DFT results

1. amorphous Ga2O3, Ga atom (neighbours O at 1.82, 1.87 and 1.90 Å; nearest metal Ga at 2.99 Å; 2.2 Å from the defect) with the most spin in its sphere at interstitial H (charge 0; as a hydroxyl; nearest metals Ga at 2.2 Å, Ga at 2.6 Å, Ga at 2.7 Å, Ga at 2.7 Å and Ga at 2.7 Å): HSE06 on r2SCAN geometries (remark: not checked against measurements; a learned potential made the glass; this method's Ga and In couplings were 30 to 70% too small in two measured radicals; the isotropic part lacks core polarization; this form is never the stable one in HSE06) isotropic hyperfine parameter for ⁶⁹Ga 3325 MHz, principal ⁶⁹Ga hyperfine coupling constant of smallest magnitude 3232 MHz, principal ⁶⁹Ga HFCC (middle in magnitude) 3234 MHz, ⁶⁹Ga hyperfine principal value (largest in magnitude) 3508 MHz